The (10-10) surface of Sc6RuP2 [P-62m] (6.2 Å film) was studied in HSEsol+SOC, where its electronic density of states near the Fermi level (within about 0.2 eV) equals 0.757 states/eV per atom.
Cs2HfCl4Br2 [C2/m] was studied in PBEsol, where its calculated band-gap energy equals 3.67 eV.
Within PET-MAD-S 1.6 (machine-learned potential), Ba2RhPdGa [P4/nmm] is found to have a G$_{H}$ of 18.26 GPa, a Young's modulus (Voigt–Reuss–Hill average) of 46.42 GPa, an elastic constant C$_{11}$ of 73.05 GPa, an elastic constant C$_{12}$ of 27.82 GPa, an elastic constant C$_{13}$ of 15.44 GPa and an elastic constant C$_{33}$ of 50.02 GPa.
Within PBEsol, VMo [Fd-3m] is found to have an electronic density of states near the Fermi level (within about 0.4 eV) of 0.842 states/eV per atom.
Within r2SCAN, a neutral Ir-on-Pt antisite (next to 6 Ir, 2 Pt and 4 Ti) in Ti2Ir3Pt3 [Pmmm] (32-atom cell) is found to have a mean outward displacement of first-shell atoms from the defect site of -0.017 Å and a displacement d$_{max}$ of the most displaced host atom of 0.033 Å.
Within LDA, the (110) facet of orthorhombic Ca$_{2}$Zn$_{3}$Ge [Pmc2$_{1}$] (3.8 Å film) is found to have an electron work function of 3.68 eV.
CuAsO2 [P-1] was studied in r²SCAN+D3(BJ) (remark: doubtful), where its harmonic average of the effective mass of holes over crystal directions equals 0.976 m₀.
Within rVV10+SOC, the (11-20) surface of BaBePH [P3m1] (6.0 Å film) is found to have a surface energy of 0.72 J/m².